compound & space group & method & states at the Fermi level per eV per atom of its element (Pd 4d) & states at the Fermi level per eV per atom of its element (In 5s) & states at the Fermi level per eV per atom of its element (In 5p) & states at the Fermi level per eV per atom of its element (Sb 5s) & states at the Fermi level per eV per atom of its element (Sb 5p) \\
\hline
Pd6In2Sb & P-62m & r²SCAN & 0.23 & 0.11 & 0.32 & 0.077 & 0.47 \\